Computed values

Formula & Space group & Case & Functional & Remark & Result \\
\hline
ordered BiTe$_{0.5}$Se$_{0.5}$ & P3m1, trigonal & - & PBE+D3(BJ) & - & length of lattice vector a 4.320 Å; lattice constant c 23.13 Å \\
BiSbTe$_3$ & P2/m, monoclinic & isolated sheet, 2L & DFT-PBE & - & ionization energy 4.80 eV \\
ordered Mg$_{0.5}$Zn$_{0.5}$O & P3m1, trigonal & V$_{\mathrm{O}}^{×}$ defect (site 5 of 6), relative to the pure elements, supercell of 36 atoms & MACE-MPA-0 (machine-learned potential) & - & ΔE$_f$ 5.83 eV \\
LuOs$_2$Si$_2$ & I4/mmm, tetragonal & (100) slab, t$_{film}$ = 4.1 Å & DFT-PBEsol & - & surface energy 2.55 J m⁻² \\
Be2CdZnTe3Se & Cm & (010) surface, 8.2 Å film & PET-MAD-S 1.6 (machine-learned potential) & - & surface energy 0.35 J m⁻² \\
NiPt5GeSi5 & Pm & - & DFT (LDA) & doubtful: it includes the strain energy of another functional's geometry & ΔE$_{mix}$ vs. Pm Ni$_6$GeSi$_5$ and Pm Pt$_6$GeSi$_5$ 20.74 meV/atom \\
ordered Sn$_{0.5}$Si$_{0.5}$O$_2$ & P-42$_1$m, tetragonal & (100) slab, t$_{film}$ = 6.8 Å & DFT-PBE & - & EA 5.69 eV \\
ordered Si$_{0.5}$Ge$_{0.5}$ & P6$_3$mc, hexagonal & V$_{\mathrm{Ge}}^{×}$ defect (site 2 of 2), Ge-rich limit, 32-atom supercell & DFT (r2SCAN) & doubtful: it includes the strain energy of another functional's geometry & ΔE$_f$ 2.93 eV \\